According to r²SCAN+rVV10, K2GeTe5 (space group I4/mcm, no. 140) has an energy of formation of -0.58 eV per atom.
According to r2SCAN, Ga2Pt2Hf (space group Pmmn, no. 59) has an energy of formation of -0.84 eV per atom.
According to r²SCAN+rVV10, Ca3EuI8 (space group R-3m) has an energy of formation of -1.84 eV per atom.
According to r2SCAN, In2Pd2SrBa (space group P-3m1, no. 164) has an energy of formation of -0.62 eV per atom.